DFT results

(10-10)-oriented wurtzite magnesium telluride surface, 4.0 Å thin film
functional: PBE+D3(BJ)
remark: doubtful: it includes the strain energy of another functional's geometry
surface energy per unit area: 0.39 J/m²

(100)-oriented Cd2MgSe3 surface [I-4m2], 10.7 Å thin film
functional: PBE+D3(BJ)
remark: doubtful: it includes the strain energy of another functional's geometry
surface energy per unit area: 0.52 J/m²

sinoite (disilicon dinitride oxide), (110) surface, 14.2 Å thin film
functional: PBE+D2
remark: doubtful: it includes the strain energy of another functional's geometry
surface energy per unit area: 1.96 J/m²

(110)-oriented chromium disulfide surface [I-42d], 9.0 Å thin film
functional: vdW-DF-cx
remark: doubtful: it includes the strain energy of another functional's geometry
surface energy per unit area: 0.35 J/m²

(001)-oriented hafnium titanate surface [P2_1], 10.2 Å thin film
functional: DFT-PBEsol
surface energy per unit area: 2.76 J/m²

(110)-oriented W2Mo surface [Cmme], 3.8 Å thin film
functional: DFT-r2SCAN
remark: doubtful: it includes the strain energy of another functional's geometry
surface energy per unit area: 3.46 J/m²

(010)-oriented Zr3WRu2Si3 surface [Amm2], 5.9 Å thin film
functional: DFT-r2SCAN
remark: doubtful: it includes the strain energy of another functional's geometry
surface energy per unit area: 2.64 J/m²

GaAlNAs [P3m1], (11-20) surface, 5.3 Å film
functional: PET-OMat-S (machine-learned potential)
surface energy per unit area: 0.29 J/m²

K2Sb2HfS6 [P-3], (10-10) surface, 11.7 Å film
functional: DFT-PBE
remark: doubtful: it includes the strain energy of another functional's geometry
surface energy per unit area: 0.38 J/m²

(100)-oriented Ni3Sn surface [Pmmn], 8.6 Å thin film
functional: DFT-r2SCAN
remark: doubtful: it includes the strain energy of another functional's geometry
surface energy per unit area: 1.61 J/m²

(100)-oriented MgZnO2 surface [Pmmn], 7.6 Å thin film
functional: rigid-ion Morse (force field)
surface energy per unit area: 1.98 J/m²

(110)-oriented VTaC2 surface [P4/mmm], 10.9 Å thin film
functional: DFT-r2SCAN
surface energy per unit area: 1.55 J/m²

(0001)-oriented C40 tantalum disilicide surface, 6.6 Å thin film
functional: DFT-PBE
surface energy per unit area: 2.33 J/m²

PdAu [R-3m], (11-20) surface, 4.2 Å film
functional: DFT-PBEsol
surface energy per unit area: 1.67 J/m²

Heusler Ru2TiSn [Fm-3m], (110) surface, 6.6 Å film
functional: PET-OMAD-S (machine-learned potential)
surface energy per unit area: 2.19 J/m²

(11-20)-oriented Sc2InAlN4 surface [R-3m], 7.9 Å thin film
functional: DFT-r2SCAN
surface energy per unit area: 2.43 J/m²

(100)-oriented CaLaAlO4 surface [I4mm], 3.7 Å thin film
functional: DFT-PBEsol
surface energy per unit area: 1.12 J/m²

(10-10)-oriented wurtzite cadmium telluride surface, 4.0 Å thin film
functional: PET-MAD-S 1.6 (machine-learned potential)
surface energy per unit area: 0.22 J/m²

(11-20)-oriented KMgNiO6I surface [P312], 5.2 Å thin film
functional: DFT-r2SCAN
surface energy per unit area: 0.93 J/m²

(010)-oriented ZrTiSi2 surface [P2_1/m], 5.5 Å thin film
functional: revPBE
remark: doubtful: it includes the strain energy of another functional's geometry
surface energy per unit area: 1.66 J/m²

(110)-oriented SnPtS4 surface [Imma], 7.6 Å thin film
functional: SevenNet-0 (machine-learned potential)
surface energy per unit area: 0.28 J/m²

Ga2AsSb [Pmc21], (010) surface, 7.3 Å film
functional: PET-OMat-S (machine-learned potential)
surface energy per unit area: 0.39 J/m²

low quartz (silica), (0001) surface, 9.2 Å thin film
functional: CHGNet 0.3.0 (machine-learned potential)
surface energy per unit area: 2.15 J/m²
expt.: SiO2 (quartz, P3121): mean surface energy = 0.78 J/m² (powder)

(11-20)-oriented CoPtNi surface [P3m1], 6.6 Å thin film
functional: DFT-PBEsol
surface energy per unit area: 2.37 J/m²

(100)-oriented Sr2MoRuO6 surface [I4/m], 5.6 Å thin film
functional: MACE-MPA-0 (machine-learned potential)
surface energy per unit area: 0.83 J/m²

Al5PAs3Sb [Cm], (010) surface, 4.1 Å film
functional: DFT (LDA)
remark: doubtful: it includes the strain energy of another functional's geometry
surface energy per unit area: 0.73 J/m²

(0001)-oriented corundum-type rhodium(III) oxide surface, 7.0 Å thin film
functional: DFT (LDA)
surface energy per unit area: 1.94 J/m²

(11-20)-oriented WSiC2 surface [P3m1], 6.2 Å thin film
functional: PET-OMAD-S (machine-learned potential)
surface energy per unit area: 2.11 J/m²

zinc-blende AlAs [F-43m], (110) surface, 18.2 Å film
functional: DFT-PBEsol
surface energy per unit area: 0.82 J/m²

(11-20)-oriented lithium bismuthate surface [R-3c], 8.2 Å thin film
functional: DFT-PBEsol
remark: doubtful: it includes the strain energy of another functional's geometry
surface energy per unit area: 1.25 J/m²

Cd2SeTe [P3m1], (11-20) surface, 9.1 Å film
functional: optB88-vdW
remark: doubtful: it includes the strain energy of another functional's geometry
surface energy per unit area: 0.31 J/m²

(100)-oriented B11 ZrAg surface [P4/nmm], 6.9 Å thin film
functional: DFT (LDA)
remark: doubtful: it includes the strain energy of another functional's geometry
surface energy per unit area: 1.98 J/m²